Calculated properties

formula; space group; theory; average volume per atom [Å^3/atom]
NaSr3Mg8; R3m, #160; r²SCAN; 30.6